r²SCAN predicts that the (131) surface of MnFeB3 [Cmcm] (remark: on (131), O next to Fe, H to B and Fe) has a barrier to splitting adsorbed H2O in r2SCAN of 1.00 eV, a barrier to splitting gaseous H2O in r2SCAN of 0.43 eV and a transition-state energy for splitting H2O in r2SCAN of 0.434 eV.

r²SCAN predicts that the (105) orthorhombic YTi4N5 surface [Immm, no. 71] has a surface energy of 1.15 J/m².

r²SCAN gives trigonal Ni4Ta2O9 [P-3c1, no. 165] a formation energy of -2.06 eV per atom.

the RPA on the rivals' mixture (on r2SCAN's orbitals) gives monoclinic MgHf5N6 [C2/m, no. 12] an energy above the rivals' mixture by the RPA of 17 meV per atom.

r²SCAN predicts that hexagonal SrBi2O(BO3)2 [P63/m, no. 176] has an elongation of the equilibrium shape of 1, a flatness of the equilibrium shape of 2.84, a share of the equilibrium shape on its main form of face of 59 %, a mean surface energy of the equilibrium shape of 0.46 J/m², a formation energy of a 5 nm particle of -2.183 eV per atom and a sphericity of the equilibrium shape of 0.75.

r2SCAN+rVV10, against HSE06's band edges predicts that an interstitial S atom (S_i) in rhombohedral ZrSnO3 [R-3, no. 148] has a defect's acceptor level, above the valence-band top of 1.08 eV and a defect's deepest level, from the nearer band edge of 1.08 eV.

r²SCAN predicts that triclinic Na2Cu3Ge4O12 [P-1, no. 2] (remark: the magnetic order is undecided) has a largest atomic moment of 0.68 μB, a magnetisation of 0.05 T and a lead of parallel spins over the best other order of -24 meV per magnetic atom.

r²SCAN predicts that monoclinic TaNb3V4O20 [Pm, no. 6] has a volume of 16.5 Å³ per atom.